[r²SCAN] orthorhombic AgCu5Sn2 (#25): N(E) within ~0.4 eV of EF = 0.241 states/eV per atom
[r2SCAN+D4] trigonal In2GaSb3 (#156), neutral In vacancy (site 2 of 2), cell size N_atoms = 24: N(E) within ~0.4 eV of EF = 0.380 states/eV per atom
[PBE] monoclinic Re3MoS3Se2Te3 (#8): N(E) within ~0.4 eV of EF = 0.378 states/eV per atom
[PBEsol] tetragonal AlCu (#123): N(E) within ~0.4 eV of EF = 0.301 states/eV per atom
[PBE] Heusler LiAg2Sn, Cd on the Ag site, 25% Cd doping: N(E) within ~0.4 eV of EF = 0.220 states/eV per atom
[r²SCAN] cubic Na5C3N6 (#229), H on the C site, site fraction 1/6 (remark: doubtful): N(E) within ~0.4 eV of EF = 0.524 states/eV per atom
[PBEsol] triclinic MnReSb8 (#1): N(E) within ~0.4 eV of EF = 0.506 states/eV per atom, degree of spin polarisation around EF = -11.86 %, highest spin moment of any atom = 1.797 Bohr magnetons
[PBE] orthorhombic InSb (#63), Cd on the In site (next to 6 Sb), site fraction 1/12: N(E) within ~0.4 eV of EF = 0.405 states/eV per atom